{"formula": "ScF3(100) at its fivefold site", "case": "ligand transfer F* + Si(CH3)4 → CH3* + SiF(CH3)3, which hands CH3 to a top Sc atom (originally bonded to 5 F), 1.62 nm² cell", "xc": "r2SCAN+rVV10", "remark": "the product has a lower form", "equilibrium length of the newly formed C-Sc bond in the optimized product structure [Å]": 2.17}